DFT results

At the SevenNet-0 (machine-learned potential) level, rhombohedral AsLiO3 (R-3c, #167) ((0001) in-plane biaxial strain of +1.5%, no out-of-plane cell relaxation) shows an E_strained − E_unstrained of 2.390 meV atom⁻¹ and a mean in-plane stress (negative in compression) of 2.070 GPa.

At the GGA-PBEsol level, orthorhombic AlCsO4Si (Pna21, #33) (+1.2% shear, axes [010] and [001]) shows an E_strained − E_unstrained of 0.315 meV atom⁻¹ and a shearing stress of 0.535 GPa.

According to GGA-PBEsol, monoclinic CsF2N2Re (C2/c, #15) ([100] axis strained uniaxially by +2%) has an E_strained − E_unstrained of 0.712 meV atom⁻¹ and a stress along the uniaxial loading direction (positive for tension) of 0.806 GPa.

According to PET-OMat-S (machine-learned potential), monoclinic ordered Hf0.5Zr0.25Ti0.25O2 (Cm, #8) ([001] axis strained uniaxially by +1.5%) has an E_strained − E_unstrained of 2.368 meV atom⁻¹ and a stress along the uniaxial loading direction (positive for tension) of 3.667 GPa.

At the PET-OMat-S (machine-learned potential) level, monoclinic FeGe2Pt (P21, #4) (biaxial ε_∥ = +2.4%, (001) plane) shows an E_strained − E_unstrained of 3.644 meV atom⁻¹ and a mean in-plane stress (negative in compression) of 1.403 GPa.

At the PET-MAD-S 1.6 (machine-learned potential) level, tetragonal Ba2O6PbSn (P4/mmm, #123) (biaxial ε_∥ = -3%, (100) plane) shows an E_strained − E_unstrained of 27.13 meV atom⁻¹ and a mean in-plane stress (negative in compression) of -10.23 GPa.

At the rSCAN level, tetragonal CSi6Sn (P-42m, #111) ([001] axis strained uniaxially by +2.25%) shows an E_strained − E_unstrained of 3.409 meV atom⁻¹ and a stress along the uniaxial loading direction (positive for tension) of 2.775 GPa.

According to rev-vdW-DF2, 2H-MoTe2 (biaxial ε_∥ = -1%, (0001) plane) has an E_strained − E_unstrained of 2.569 meV atom⁻¹ and a mean in-plane stress (negative in compression) of -1.566 GPa.

According to PET-OMat-S (machine-learned potential), HfTi2VO8 (Cmmm) (+1.6% biaxial strain in the (010) plane) has an E_strained − E_unstrained of 9.588 meV atom⁻¹ and a mean in-plane stress (negative in compression) of 8.329 GPa.

According to GGA-PBEsol, w-BN ((10-10) in-plane biaxial strain of +1.6%, no out-of-plane cell relaxation) has an E_strained − E_unstrained of 9.278 meV atom⁻¹ and a mean in-plane stress (negative in compression) of 15.80 GPa.

According to GGA-PBE, chalcopyrite AgAlSe2 (biaxial ε_∥ = -3%, (100) plane) has an E_strained − E_unstrained of 8.145 meV atom⁻¹ and a mean in-plane stress (negative in compression) of -1.731 GPa.

According to EAM (force field), L10 NiFe (P4/mmm) (+0.75% biaxial strain in the (001) plane) has an E_strained − E_unstrained of 0.435 meV atom⁻¹ and a mean in-plane stress (negative in compression) of 0.782 GPa.

According to CHGNet 0.3.0+D3(BJ) (machine-learned potential), orthorhombic ordered Mo0.75W0.25S2 (Pmm2, #25) (biaxial ε_∥ = +1.6%, (010) plane) has an E_strained − E_unstrained of 6.717 meV atom⁻¹ and a mean in-plane stress (negative in compression) of 3.587 GPa.

According to LAK, In2AlSb3 (P3m1) (-1% uniaxial strain along [11-20]) has an E_strained − E_unstrained of 0.770 meV atom⁻¹ and a stress along the uniaxial loading direction (positive for tension) of -0.669 GPa.

According to GGA-PBEsol, rock-salt HfN (Fm-3m) (+3.6% biaxial strain in the (111) plane, other dimensions held) (remark: doubtful) has an E_strained − E_unstrained of 54.32 meV atom⁻¹.

At the BLYP level, monoclinic ordered Sc0.5In0.5N (Cm, #8) ([010] axis strained uniaxially by -1.5%) shows an E_strained − E_unstrained of 2.477 meV atom⁻¹ and a stress along the uniaxial loading direction (positive for tension) of -4.227 GPa.